| Compound | Symmetry | System | Method | Remark | Result |
|---|---|---|---|---|---|
| Si(100)-(2×1) passivated with one H per dimer atom (two per dimer) | - | etch step (*Si)2Si(OH)2 + H2O(g) + H2O(g) → (*Si)Si(OH)3 + *SiH + H2O(g) (H2O breaking the Si-Si back bond, with a second H2O as the proton's relay; once the site has reacted with 1 H2O), A = 1.18 nm² per surface cell | r2SCAN+rVV10 | not checked against measurements | joint adsorption energy of both molecules prior to reaction, with negative values for bound states -1.06 eV; ΔE_rxn (separated reactants → separated products) -0.91 eV; energy of the adsorbed products relative to the separated reactants, before desorption -1.20 eV; product desorption energy 0.30 eV |
| OH-terminated a-InGaZnO4 (rearranged) after substitution of Cl for 1.7 OH per nm² | - | A = 1.16 nm² per surface cell | r2SCAN+rVV10 | from a provisional projection; one patch of a glass that a learned potential made | back-bond strength as mean ICOHP before modification, Ga–O bonds that stay intact at surface Ga bonding to 1 added Cl -6.12 eV; mean ICOHP per intact Ga–O back bond in the modified surface, surface Ga carrying 1 added Cl -6.13 eV |
| gas-phase dissociation Rh(hfac)(CO)⁺ → Rh(CO) + hfac⁺ (rearranged) | - | hfac: hexafluoroacetylacetonato | ωB97M-V//ωB97X-D3(BJ) | not checked against measurements | dissociation energy at 0 K 5.20 eV |
| amorphous SiO2 with 4.1 OH per nm² | - | reaction O-H* + GeH4 → O-GeH3* + H2, 1.45 nm² cell, gas at 10 Pa | transition-state theory on HSE06-D3(BJ)//r2SCAN+rVV10 | r2SCAN+rVV10 missed its lab check on sticking probabilities; one patch of a glass that a learned potential made; the slab has a lower form | lg(k_rev/s⁻¹), T = 250 °C -5.8; decadic logarithm of the reaction probability per incident molecule at 250 °C -17.1 |
| gas-phase reaction SiCl2(CH3)2 → C2H6 + SiCl2 | - | - | r2SCAN-D4//PBE0-D3(BJ) | not checked against measurements | heat of reaction, ΔH, at 298 K 229.2 kJ mol⁻¹ |
| elementary step c-(CCCH2CCHCHCHCH)* → CH2CCHCHCHCHCC* on the silicon-terminated PtSi(011) surface (cell with b < a < c) | - | - | r2SCAN+rVV10//rev-vdW-DF2 | not checked against measurements | energy of reaction with all species adsorbed separately -0.47 eV |
| gaseous 1-C4F8 | - | name: octafluoro-1-butene | binary-encounter-Bethe (BEB) theory on Hartree-Fock orbitals with an ωB97M-V threshold | - | peak electron-impact total ionization cross section (TICS) 12.5 Å² |
| hydroxylated α-Al2O3(0001) surface with 15.3 bridging OH groups per nm² | - | band of the O-H stretch of weakly hydrogen-bonded OH bonded to two Al (mixed with the O-H stretch of hydrogen-bonded OH bonded to two Al; one mode per cell) at the reacting site after the step O-H* + MoF6 → O-MoF5* + HF, A_cell = 1.4 nm² | PBEsol | such values missed their lab check in r2SCAN+rVV10; the product may have lower forms | harmonic wavenumber 3677 cm-1 |
| amorphous In-Ga-Zn oxide (In:Ga:Zn = 1:4:1) | - | O atom (bonded to 2 In and 1 Ga at 1.87 to 2.08 Å), defect-free, quenched sample 2 | r2SCAN with semicore states | such values missed their lab check; a learned potential made the glass | ¹⁷O QCC (C_Q) 4.48 MHz |
| the reaction star-C4* → CCC* + C* on Co/Si-terminated CoSi(100) | - | star-C4: three bare carbon atoms around a fourth | r2SCAN+rVV10//rev-vdW-DF2 | not checked against measurements; the surface itself rearranges; the slab's lower magnetic state isn't used | energy of reaction with all species adsorbed separately 0.16 eV |
| amorphous Si3N4 with 4.3 NH2 and 4.3 NH per nm² | - | reaction N-H* + MoCp2H2 → N-MoH(C5H5)2* + H2 (MoCp2H2 = bis(cyclopentadienyl)dihydridomolybdenum) at a full inhibitor layer of acetylacetone (enol) (bound by Hacac + NH2* → C5H7O2* + NH3; 3.4 per nm²), less one molecule per cell,, 1.16 nm² cell, gas at 10 Pa | transition-state theory on HSE06-D3(BJ)//r2SCAN+rVV10 | not checked against measurements; a spectator ligand has slipped on or left its metal; an unconfirmed saddle; its edge-sharing tetrahedra may be unusually reactive; one patch of a glass that a learned potential made; the separated products may be too high; the slab has a lower form; with estimated vibrations | log10(r_net / s⁻¹) per site at 150 °C, competing reactions neglected -34.0; log10(r_net / s⁻¹) per site at 250 °C, competing reactions neglected -27.8; log10(r_net / s⁻¹) per site at 350 °C, competing reactions neglected -23.6 |
| amorphous HfO2 with 6.7 OH groups/nm² | - | F atom (bonded to C; one of 5 alike) of intact adsorbed hexafluoroacetylacetone (enol), surface coverage 0.84 nm⁻² | HSE06 ΔSCF on r2SCAN+rVV10 geometries | its lab check passed, but had no case like this; one small patch, and a learned potential made the glass; at best metastable, as a reacted form is lower; a bond of the surface opens | F 1s core-electron binding energy (CEBE) from the adsorbate-free substrate's vacuum level on a scale anchored to one measured line 693.03 eV |
| NbAs (niobium arsenide) | I4_1md, tetragonal | glide by [1-10] on the (001) slip plane, interlayer distance across the slip plane: 1.97 Å | LDA on r2SCAN geometries | not checked against measurements | unstable SFE with out-of-plane relaxation only 1619 mJ/m² |
| 4H-SiC(0001), with one OH on each top Si atom | - | butanethiol adsorbed, 0.98 nm² cell | r2SCAN+rVV10 | on the hexagonally stacked one of this polytype's two terraces | shortest distance from the molecule's H to the surface's O 2.25 Å; shortest distance from the molecule's S to the surface's H 2.65 Å; total Bader charge of the adsorbed molecule 0.02 e |
| gaseous Si(NH2)(NMe2)3 | - | name: aminotris(dimethylamino)silane | binary-encounter-Bethe (BEB) theory on Hartree-Fock orbitals with an ωB97M-V threshold | not checked against measurements | electron-impact TICS at 8 eV 0.0164 Å²; electron-impact TICS at 10 eV 0.525 Å²; electron-impact TICS at 12 eV 1.51 Å²; electron-impact TICS at 15 eV 3.61 Å²; electron-impact TICS at 20 eV 9.39 Å²; electron-impact TICS at 30 eV 18.5 Å² |
| the 180° domain wall on (10-10) in wurtzite Ga0.750La0.250N | - | the zigzag inversion boundary IDB*, one random arrangement of 216 sites | r2SCAN on r2SCAN+rVV10 geometries | not checked against measurements; the walls aren't all flat | DW energy 95 mJ/m²; mean DW migration barrier, planar wall, per step 401 mJ/m² |